DFT results

Formula & Space group & System & Theory & Remark & Result \\
\hline
In5P4Sb & I-4m2 & -1.5% uniaxial strain along [001] & PBE0 & - & theoretical smallest direct gap 1.369 eV \\
In2GaAlP4 & R3m & -0.8% biaxial strain in the (0001) plane & DFT (LDA) & - & mean electron effective mass 0.11 electron masses \\
C10H6Ga2F4N4 & C2/m & +3% uniaxial strain along [001] & HSE06+D3(BJ) & - & theoretical band gap 4.95 eV \\
TaAs$_2$BiO$_{10}$ & Fmm2 & external pressure of 8 GPa & DFT-r2SCAN & - & density of states within about 0.4 eV of the Fermi level 0.070 states/eV per atom \\
LaCoGe$_3$ & I4mm & biaxial ε$_∥$ = -1%, (001) plane & DFT-PBEsol & - & density of states within about 0.2 eV of the Fermi level 0.359 states/eV per atom; energy relative to the unstrained cell 2.530 meV/atom; mean in-plane stress, positive in tension -2.206 GPa \\
Ta$_6$O & C2/m & external pressure of 3 GPa & DFT-HSE06 & - & theoretical band gap 0.00 eV \\
Sc$_3$Hf$_2$NbIr$_6$ & Cmmm & - & DFT-PBEsol & - & formation energy -0.86 eV per atom \\
Ag$_2$GeSTe$_2$ & Cmc2$_1$ & under uniaxial strain of +1.6% in the [100] direction & DFT-r2SCAN & - & onset of strong absorption (10 per μm) 1.024 eV; reflectance at 589 nm 30.65 %; refractive index at 589 nm 2.970; extinction coefficient at 589 nm 1.170; refractive index at 193 nm 1.831; extinction coefficient at 193 nm 1.959 \\
BaMgAl$_3$ & I$\bar{4}$m2 & - & DFT-r2SCAN & - & formation energy -0.23 eV per atom \\
C$_{10}$H$_{24}$Cu$_2$N$_4$O$_8$ & P$\bar{1}$ & external pressure of 1 GPa & r²SCAN+D4 & not the ground state; doubtful & mean electron effective mass 4.97 electron masses \\
CaAgTeF & P4/nmm & - & AM05 & - & mean electron effective mass 0.21 electron masses \\
Ti$_2$CoCu & P4/mmm & cell parameters taken from Ti$_2$CoAu & v2-sregTM & - & density of states within about 0.2 eV of the Fermi level 1.281 states/eV per atom; mean Fermi velocity 2.255 10⁵ m/s; spin polarisation near the Fermi level 23.10 %; largest spin moment on one atom 1.200 μB \\